DFT results

MnAu<sub>4</sub> (No. 87) by PBEsol -> minimum optical phonon frequency ω<sub>min</sub> at the Γ point (imaginary modes negative) 68.91 cm^-1
Mg<sub>2</sub>Zn<sub>4</sub>Se<sub>3</sub>Te<sub>3</sub> (No. 156), lattice parameters set to Cd<sub>2</sub>Zn<sub>4</sub>Se<sub>3</sub>Te<sub>3</sub> values by HSE06 -> theoretical band gap E<sub>g</sub> 1.55 eV